r2SCAN gives an O atom (bonded to 2 In and 2 Ga; 3.49 Å from the defect) at an O vacancy (charge 0; the missing O was bonded to 3 In; nearest metals In at 1.9 Å, In at 1.9 Å, In at 2.0 Å, Ga at 3.5 Å and In at 3.8 Å) in amorphous In-Ga-Zn-O (In:Ga:Zn = 3:1:1) (remark: not checked against measurements; a learned potential made the glass; with the core hole its sign may differ) an initial-state O 1s binding-energy shift (relative to its element's mean in the defect-free film) of 0.35 eV and an initial-state O 1s binding-energy shift (relative to the same atom without the defect) of -0.01 eV. HSE06-D3//r2SCAN+rVV10 predicts that RuCp2 adsorbed on bare α-Al2O3(0001) (0.73 intact molecules per nm²) (remark: not checked against measurements) has an adsorption energy (negative if bound) of -1.55 eV.